crystal, symmetry, case, functional, remark, result, experimental value
Pd3Cd4, C2/m, -, PET-OMat-S (machine-learned potential), -, Voigt–Reuss–Hill shear modulus 10.20 GPa; Hill-averaged Young's modulus 27.55 GPa, -
R8 Si, -, -, DFT-PBE, doubtful, Voigt–Reuss–Hill shear modulus 61.04 GPa; Hill-averaged Young's modulus 146.2 GPa; Poisson's ratio νH in the Hill approximation 0.197; empirical-model Hv 9.216 GPa; longitudinal sound speed in the polycrystalline material 7.949 km s⁻¹; shear sound speed (polycrystalline) 4.881 km s⁻¹, "Si (Fd-3m): shear modulus = 66.7 GPa (298 K, Voigt-Reuss-Hill average), Young's modulus = 160 GPa (298 K), longitudinal speed of sound = 8.929 km/s (298 K, quasi-isotropic), transverse speed of sound = 5.84 km/s; Si (diamond, Fd-3m): Poisson's ratio = 0.22 (single crystal), Knoop hardness = 1150 kgf/mm² (300 K)"
GaAlSbBi, P3m1, -, PET-OMat-S (machine-learned potential), -, Voigt–Reuss–Hill shear modulus 23.37 GPa; Hill-averaged Young's modulus 58.77 GPa; C11 73.43 GPa; C12 27.36 GPa; C13 19.14 GPa; C33 84.88 GPa, -
AgNiAl2, P-6m2, -, PET-OMat-S (machine-learned potential), -, Voigt–Reuss–Hill shear modulus 39.69 GPa; Hill-averaged Young's modulus 104.7 GPa; C11 133.3 GPa; C12 76.49 GPa; C13 62.73 GPa; C33 205.6 GPa, -
Li2HfN2, P-3m1, -, MACE-MPA-0 (machine-learned potential), -, Voigt–Reuss–Hill shear modulus 127.0 GPa; Hill-averaged Young's modulus 297.3 GPa; C11 364.6 GPa; C12 60.34 GPa; C13 65.54 GPa; C33 257.1 GPa, -
Rb2KCrF6, Fm-3m, on the lattice of Rb2AgCrF6, SevenNet-l3i5 (machine-learned potential), -, Voigt–Reuss–Hill shear modulus 17.98 GPa; Hill-averaged Young's modulus 48.02 GPa; C11 103.9 GPa; C12 21.13 GPa; C44 9.48 GPa, -
MgZnGe2O6, R3, fixed MgZnSn2O6 cell, DFT-PBEsol, -, Voigt–Reuss–Hill shear modulus 30.93 GPa; Hill-averaged Young's modulus 66.53 GPa; C11 191.0 GPa; C12 67.93 GPa; C13 -21.59 GPa, -
Zr3NiSi4, Pm, -, PET-OMat-S (machine-learned potential), -, Voigt–Reuss–Hill shear modulus 47.53 GPa; Hill-averaged Young's modulus 125.6 GPa; Poisson's ratio νH in the Hill approximation 0.321; longitudinal sound speed in the polycrystalline material 5.700 km s⁻¹; shear sound speed (polycrystalline) 2.925 km s⁻¹; elastic Debye temperature θD 382.2 K, -
LiAlS2, R-3m, -, PET-OMat-S (machine-learned potential), -, Voigt–Reuss–Hill shear modulus 44.40 GPa; Hill-averaged Young's modulus 108.3 GPa; C11 158.0 GPa; C12 38.21 GPa; C13 20.93 GPa; C33 115.2 GPa, -
SiGe, P-6m2, -, DFT-PBEsol, -, Voigt–Reuss–Hill shear modulus 52.44 GPa; Hill-averaged Young's modulus 129.5 GPa; C11 156.2 GPa; C12 55.67 GPa; C13 32.64 GPa, -
Ba2HfPbO6, P4/mmm, -, SevenNet-0 (machine-learned potential), -, Voigt–Reuss–Hill shear modulus 76.77 GPa; Hill-averaged Young's modulus 190.9 GPa; Poisson's ratio νH in the Hill approximation 0.243; longitudinal sound speed in the polycrystalline material 5.301 km s⁻¹; shear sound speed (polycrystalline) 3.087 km s⁻¹; elastic Debye temperature θD 408.1 K, -
ZnSiN2, R-3m, -, PET-OMAD-S+D3(BJ) (machine-learned potential), -, Voigt–Reuss–Hill shear modulus 116.8 GPa; Hill-averaged Young's modulus 305.5 GPa; C11 545.3 GPa; C12 146.1 GPa; C13 113.1 GPa; C33 551.7 GPa, -
TiSnS4, Pc, -, SevenNet-l3i5 (machine-learned potential), -, Voigt–Reuss–Hill shear modulus 21.24 GPa; Hill-averaged Young's modulus 56.31 GPa; Poisson's ratio νH in the Hill approximation 0.325; longitudinal sound speed in the polycrystalline material 4.465 km s⁻¹; shear sound speed (polycrystalline) 2.271 km s⁻¹; elastic Debye temperature θD 280.0 K, -
TiHf3C3N, R3m, -, SevenNet-0 (machine-learned potential), -, Voigt–Reuss–Hill shear modulus 131.6 GPa; Hill-averaged Young's modulus 336.7 GPa; C11 433.4 GPa; C12 168.2 GPa; C13 175.3 GPa; C33 391.0 GPa, -
Al2PBi, R3m, -, PET-OMat-S (machine-learned potential), -, Voigt–Reuss–Hill shear modulus 27.00 GPa; Hill-averaged Young's modulus 68.96 GPa; C11 89.66 GPa; C12 32.28 GPa; C13 29.11 GPa; C33 104.8 GPa, -
Sn4Si3C, P3m1, -, SevenNet-l3i5 (machine-learned potential), -, Voigt–Reuss–Hill shear modulus 24.91 GPa; Hill-averaged Young's modulus 65.16 GPa; C11 87.33 GPa; C12 40.23 GPa; C13 35.81 GPa; C33 112.5 GPa, -